DFT results

AlN(10-10) with one NH2 on each surface Al atom and one H on each surface N atom, Al atom (in CH6AlN2; bonded to N and C, and to 2 N of the surface) of the adsorbed product of the step N-AlMe2* + N2H4 → N-AlMe(NHNH2)* + CH4 (earlier: AlMe3 monomer binds at N-H and loses Me as CH4), coverage = 1.08/nm2 by r²SCAN ΔSCF on r²SCAN+rVV10 geometries (remark: not checked against measurements; the product may have lower forms) → core-level Al 2p3/2 binding-energy shift (relative to Al bonded to 3 C in gaseous AlMe3) -2.04 eV, initial-state part of the Al 2p3/2 shift (relative to Al bonded to 3 C in gaseous AlMe3) -0.58 eV, final-state (screening) part of the Al 2p3/2 shift (relative to Al bonded to 3 C in gaseous AlMe3) -1.46 eV
clean surface of Al2O3 in the amorphous phase, surface Al atom (bonded to 4 O; 2.4 Å below the adsorbate-free surface's top heavy atom) beside intact adsorbed ZnEt2, coverage = 0.90/nm2 by PBEsol ΔSCF on r²SCAN+rVV10 geometries (remark: its lab check passed, but had no case like this; one small patch, and a learned potential made the glass; at best metastable, as a reacted form is lower; a bond of the surface opens) → core-level Al 2p3/2 binding-energy shift (relative to the substrate's own line) 0.13 eV